First-principles data

| Crystal | Case | Method | Remark | Ground-state q_Bader(O) [e] | Bader charge on O in the core-hole state, including the charge of the hole [e] |
|---|---|---|---|---|---|
| clean bixbyite In2O3(111) surface | surface O atom (bonded to H and 3 In; 0.1 Å above the adsorbate-free surface's top heavy atom) beside reacted HF (split into F (on In) and H (on O)), coverage 0.56 per nm² | r2SCAN on r2SCAN+rVV10 geometries | other products may be lower | -1.32 | -0.84 |